W(110), with half a layer of O in threefold hollows (2×1), reaction Ru(EtCp)2 → Ru(EtCp)* + EtCp* (Ru(EtCp)2 = bis(ethylcyclopentadienyl)ruthenium), 1.13 nm² cell; rev-vdW-DF2//r2SCAN+rVV10 (remark: not checked against measurements); reaction energy to the adsorbed products relative to the separated reactants (annealed surface) -1.52 eV
clean c-TaN(100), distorted, reaction MoCl5 → MoCl4* + Cl*, surface cell area 1.54 nm²; optB88-vdW//r2SCAN+rVV10 (remark: not checked against measurements; a structure isn't fully relaxed; its electronic state is in doubt; the ideal slab's distortion is peculiar to this cell); reaction energy from the separated reactants to the adsorbed products -7.77 eV
TiN(111), with a full layer of O in the places of the next N, and H on one O in three, carrying the product of O-H* + Ru(EtCp)(NC4H4) → O-Ru(EtCp)* + pyrrole, reaction Ru(EtCp)* + H2 → RuH* + EtCpH, surface cell area 0.93 nm²; RPBE//r2SCAN+rVV10 (remark: not checked against measurements; the precursor's own reaction is doubtful); reaction energy between isolated reactants and isolated products 1.82 eV
a-Al$_2$O$_3$ with a surface OH coverage of 7.2 per nm², reaction [C6H5FN]* + MoCl5 → Cl* + [C6H5FN]MoCl4 at a full inhibitor layer of FC6H4NH2 (bound by FC6H4NH2 + OH* → C6H5NF* + H2O; 3.6 per nm²), surface cell area 1.11 nm²; r2SCAN+rVV10 (remark: not checked against measurements; in the adsorbed product the ligand only bridges to the surface; one patch of a glass that a learned potential made; the slab has a lower form); reaction energy from the separated reactants to the adsorbed products 0.31 eV
a-SiO$_2$ with a surface OH coverage of 4.1 per nm², reaction O-[C3H9Si]* + ZrCp(NMe2)3 → O-Zr(C5H5)(NMe2)2* + [C3H9Si]NMe2 (ZrCp(NMe2)3 = (cyclopentadienyl)tris(dimethylamido)zirconium) at a full inhibitor layer of (dimethylamino)trimethylsilane (bound by SiMe3(NMe2) + H* → SiC3H9* + C2H7N; 2.8 per nm²), less one molecule per cell,, surface cell area 1.45 nm²; r2SCAN+rVV10 (remark: not checked against measurements; a spectator ligand has slipped on or left its metal; one patch of a glass that a learned potential made; the slab has a lower form); reaction energy from the separated reactants to the adsorbed products 0.07 eV
disordered RuO$_2$/Ru(0001) with 3.8 OH nm⁻², a stand-in for ruthenium's native oxide, reaction O-H* + MoO2Br2 → O-MoO2Br* + HBr, surface cell area 1.57 nm²; r2SCAN+rVV10 (remark: not checked against measurements; one patch of a glass that a learned potential made; the product isn't quite the equation's); reaction energy from the separated reactants to the adsorbed products -1.22 eV; reaction energy between isolated reactants and isolated products -0.59 eV
bare (111) face of copper, reaction SiMe2Cl2 → SiC2H6Cl* + Cl* (SiMe2Cl2 = dichlorodimethylsilane), surface cell area 0.88 nm²; r2SCAN+rVV10 (remark: not checked against measurements); reaction energy from the separated reactants to the adsorbed products -1.20 eV
Cu2O(100) with 5.6 bridging OH per nm² (a model of copper's native oxide), carrying the product of O-H* + Mo(MeCp)(CO)2(NO) → O-Mo(CO)2(NO)* + MeCpH, reaction Mo(CO)2(NO)* + H2 → Mo(CO)(NO)(H2)* + CO, surface cell area 1.43 nm²; optB88-vdW//r2SCAN+rVV10 (remark: not checked against measurements; the reference surface relaxed to a lower form; the surface rearranged as it relaxed); reaction energy from the separated reactants to the adsorbed products 1.12 eV; reaction energy between isolated reactants and isolated products 1.38 eV; reaction energy for desorption of the gaseous product 0.26 eV